| Crystal | Symmetry | Case | Functional | Remark | Result |
|---|---|---|---|---|---|
| Ni₄SrP₂ | P4₂/mnm, #136 | - | DFT (LDA) | - | density of states within about 0.4 eV of the Fermi level 0.746 states/eV per atom |
| HfCr2Al5 | C2/m | Y substituting for Hf, 1 in 4 | PBEsol+DMFT | - | largest lasting moment of a d shell in the paramagnet 3.193 μB; largest instantaneous moment of a d shell 3.514 μB |
| Ni₂TiSi₃ | I4/mmm, #139 | (101) facet, 11.0 Å thick layer | DFT-HSE06 | - | calculated band gap 0.00 eV |
| Sn4Ge4S3Se5 | Pm | - | DFT-r2SCAN | - | calculated widest gap near the Fermi level 1.076 eV; calculated gap between filled and empty levels 1.076 eV |
| CdMgSe₂ | R3̄m, #166 | (112̄0) facet, 5.9 Å thick layer | DFT (LDA) | - | work function 4.89 eV |
| Pt₁₂Nb₃Ta | Fmm2, #42 | - | DFT-r2SCAN | - | mean distance from Nb to its 12 nearest neighbours 2.805 Å |
| In7NiSe8 | P3m1 | close pair | HISS | doubtful | calculated widest gap near the Fermi level 1.250 eV |
| Hf6GaBi2 | P-62m | neutral O interstitial, 27-atom cell | DFT-r2SCAN | - | density of states within about 0.4 eV of the Fermi level 0.383 states/eV per atom |
| Rh3In3Ga | R-3m | - | DFT-PBEsol | - | formation energy -0.39 eV/atom |
| CsBH₄ | F4̄3m, #216 | - | evGW0@r2SCAN | - | calculated band gap 9.19 eV |
| ZrGe3 | Cmcm | (001) surface, 5.7 Å film | DFT-PBEsol | - | work function 4.37 eV |
| CaBaO₂ | Pnma, #62 | (010) facet, 5.5 Å thick layer | r2SCAN+rVV10 | - | ionization energy 2.64 eV |
| AlIrCeH₂ | P6₃/mmc, #194 | neutral Cᵢ, supercell size: 30 atoms | DFT-r2SCAN | - | density of states within about 0.4 eV of the Fermi level 0.604 states/eV per atom; spin polarisation near the Fermi level 44.45 %; largest spin moment on one atom 0.828 μB |
| CaCuW2O8 | P-1 | neutral O vacancy (site 3 of 4), 36-atom cell | r2SCAN+D3(BJ)-ATM | - | net spin moment of the cell 1 μB; largest spin moment on one atom 0.606 μB |
| Ga₅NiCoLa | Imm2, #44 | - | DFT-PBEsol | - | calculated band gap 0.00 eV |
| Sc₅AsSe₅ | C2/m, #12 | (010) facet, 8.1 Å thick layer | DFT (LDA) | - | density of states within about 0.2 eV of the Fermi level 0.346 states/eV per atom |